DFT results

We ran r2SCAN-L on ZnTiZr [P4/nmm, no. 129] and found that its volume is 18 Å³ per atom. We ran PET-OMAD-S (machine-learned potential) on Be3CdTe4 [Cm] and found that its transverse speed of sound in a polycrystal is 2.238 km/s and its elastic Debye temperature is 254.0 K. When La2Cs2SSe3 [P3m1, no. 156] ((0001)-plane biaxial strain: +1.5%, cell clamped out of plane) is calculated with r²SCAN, the lowest optical phonon at the zone centre (negative if imaginary) is 29.68 cm⁻¹, the mean electronic relative permittivity is 4.635, the long-wavelength refractive index (mean over directions) is 2.153 and the birefringence (extraordinary less ordinary index) is -0.195. We ran HSE06 on SnP3 [Pmm2, no. 25] (remark: doubtful) and found that its mean Fermi velocity is 9.281 10⁵ m/s. When Al2In4PSb5 [P3m1, no. 156] is calculated with GAM, the lowest optical phonon at the zone centre (negative if imaginary) is 24.42 cm⁻¹. We ran HSE06 on Ag8Mo [I4/mmm, no. 139] and found that its formation energy is 0.3 eV per atom. When ordered In0.4Al0.6Sb [Imm2, no. 44] is calculated with PBEsol, the hole mass (harmonic mean over directions) is 0.111 m_e, the shear modulus (Hill average) is 25.50 GPa, the Young's modulus (Hill average) is 65.23 GPa, the Poisson's ratio (Hill average) is 0.279 and the Vickers hardness (empirical estimate) is 3.851 GPa. We ran PBEsol+DMFT on NbAuAl2 [P4/mmm] (+1% biaxial strain in the (100) plane) and found that its largest lasting moment of a d shell in the paramagnet is 0.111 μB, its largest instantaneous moment of a d shell is 1.728 μB and its mass enhancement of the quasiparticles is 1.101. We ran BLYP on Zr3BN [R-3] and found that its computed band gap is 0.0 eV. We ran LAK on NbB [Pnma, no. 62] and found that its density of states within about 0.2 eV of the Fermi level is 0.207 states/eV per atom. We ran HISS on Al3CoCr2 [P4/mmm, no. 123] (remark: not the ground state; doubtful: it relaxed to a cell whose proportions differ from the given one's by over 8%) and found that its lowest optical phonon at the zone centre (negative if imaginary) is 139.5 cm⁻¹. When CuZnGa [P-62m] is calculated with PBEsol, the formation energy is 0.0 eV per atom.